Simulation summary

Q: What does r²SCAN-D4//ωB97X-D3(BJ) give for the complex formed between InCl3 and SiCl3 prior to the gas-phase abstraction yielding InCl2 and SiCl4 (total electron spin 1/2) (remark: not checked against measurements)?
A: The enthalpy minus the summed enthalpies of the isolated reactants, all at 298 K is -34.0 kJ/mol.